ZrNbF6 (Fm-3m), neutral Zr antisite on the Nb site (ZrNb), pure-element reservoirs, 32-atom supercell by GGA-PBE => defect formation energy -2.95 eV
face-centered cubic Sn(110) surface, 3.4 Å thick film by r²SCAN => γ_surf 0.41 J m-2; vs experiment: Sn (I41/amd): mean surface energy 0.685 J/m² (at the melting point)
WMoSe4 (P-6m2), at a (0001) biaxial strain of -1.6% by PBE+D3(BJ) => lattice parameter a 3.227 Å, c-axis length 12.83 Å
TaVC(11-20) surface (P3m1), 6.1 Å thick film by GGA-PBE => γ_surf 3.38 J m-2
TiNbO4 (I-4m2), (100) surface, 3.9 Å film by GGA-PBEsol => E_vac − EF 3.98 eV
rock-salt SnSe (Fm-3m), Al substituting for Sn, 1 in 16 by GGA-PBE => computed energy of the lowest unoccupied state relative to the highest occupied state 0.000 eV
bismuth iron aluminum oxide (Bi₂FeAlO₆) (#146), neutral antisite Al on the Bi sublattice (site 2 of 2), 40 atoms per supercell by DFT-LDA (remark: not the ground state) => total spin magnetic moment of the cell 20 Bohr magnetons, largest single-site spin moment (m_max) 4.084 Bohr magnetons
GeSb2S2Te2, neutral S antisite on the Te site (STe) (next to 3 Sb) in a sheet, 28 atoms/cell by GGA-PBEsol (remark: doubtful) => E_vac − E_CBM 5.10 eV